We ran PBEsol ΔSCF on r2SCAN+rVV10 geometries on a surface Ti atom (bonded to 8 Si, and to C of the adsorbate; 0.1 Å below the adsorbate-free surface's top heavy atom; one of 2 alike) beside reacted CF2 (split into CF (on Si and Ti) and F (on Ti)) on pristine (001) facet of C54-type TiSi2 (θ = 0.64 nm⁻²) (remark: its lab check passed, but had no case like this; the thin slab distorts; the surface is metastable, as it has a lower form; other products may be lower) and found that its Ti 2p3/2 binding energy shift relative to the substrate peak is 0.40 eV.

We ran r2SCAN ΔSCF on r2SCAN+rVV10 geometries on a surface Ti atom (bonded to 5 N, and to Al of the adsorbate; 0.1 Å below the adsorbate-free surface's top heavy atom) beside the adsorbed product of the step AlMe2Cl → AlMeCl* + Me* on clean TiN(100) (θ = 0.86 nm⁻²) (remark: its lab check passed, but had no case like this; the program warned about the relaxation's electronic state; the product may have lower forms) and found that its Ti 2p3/2 binding energy shift relative to the substrate peak is -0.10 eV, its initial-state term of ΔE_B(Ti 2p3/2) relative to the substrate line is -0.25 eV and its final-state contribution to the Ti 2p3/2 core-level shift relative to the substrate peak is 0.15 eV.